Simulation summary

We ran GGA-PBEsol on a neutral missing Sc atom (site 3 of 3) in Y<sub>4</sub>Sc<sub>3</sub>InN<sub>8</sub> (space group R3m) (48-atom host supercell) (remark: doubtful: the moment doesn't fit the electron count, so bands are partly filled on this k-mesh) and found that its total spin magnetic moment of the cell is 1.769 μ_B and its maximum site-projected spin moment is 0.250 μ_B. We ran r²SCAN on SrNiO<sub>3</sub> (001) (space group Pnma) (film thickness 10.7 Å) and found that its electron work function is 6.13 eV.